DFT results

Task: estimate the ωB97M(2) with measured sublimation enthalpies result for IrH(PF3)4(g) + 1/4 HCHO(g) → Ir(s) + 4 PF3(g) + 1/4 CH4(g) + 1/4 H2O(g) (remark: the same calculation in ωB97M-V missed its lab check).
Answer: change in enthalpy on reaction, ΔH, at 298 K 2.53 eV

Q: What does DLPNO-CCSD(T)/CBS//B3LYP-D4 plus ωB97M-V/SMD solvation give for the aqueous cleavage of the Si-Si bond of Si(OH)3-SiH3 (a cluster model of silicon) by water (2 further explicit waters, in pure water, associative path) (remark: this method missed its lab check)?
A: The relative Gibbs energy of the pre-reactive complex (25 °C, separated reactants as zero) is 17.3 kJ/mol, the free energy of intermediate 1 (adduct) at 25 °C with respect to the separated reactants is 107.8 kJ/mol, the ΔG(IM2) relative to isolated reactants (adduct, T = 25 °C) is 74.3 kJ/mol, the Gibbs energy of the third transition state relative to the separated reactants (Si-Si breaks, 25 °C) is 110.3 kJ/mol and the G_rel of the product complex (25 °C, reference: infinitely separated reactants) is -96.7 kJ/mol.